crystal & space group & case & method & remark & energy of formation [eV/atom] & experimental value \\
\hline
ordered W0.5Mo0.5O3 & P4/mmm & - & DFT (PBE) & doubtful: it includes the strain energy of another functional's geometry & -1.99 & - \\
zinc metasilicate & Ibam & Ibam starting geometry & DFT (r2SCAN) & - & -2.44 & ZnSiO3 (phase not stated): formation enthalpy = -2.612 eV/atom (298 K) \\
Au2GeCO & Amm2 & - & DFT (PBEsol) & - & 0.39 & - \\
Lu6AuHg intermetallic & Pm-3 & - & LAK & doubtful: it includes the strain energy of another functional's geometry & -0.09 & - \\
indium phosphide & - & - & RPBE & - & -0.27 & formation enthalpy = -88.7 kJ/mol (298 K) \\
NaCl-type lithium iodide & - & - & PET-MAD-S 1.6 (machine-learned potential) & - & -1.51 & formation enthalpy = -64.8 kcal/mol (single crystal, 298 K) \\
magnesium tin nitride & R3m & - & PET-OMAD-S+D3(BJ) (machine-learned potential) & - & -0.43 & - \\
Y3Ni3Ga8 intermetallic & Cm & - & DFT (PBE) & - & -0.57 & - \\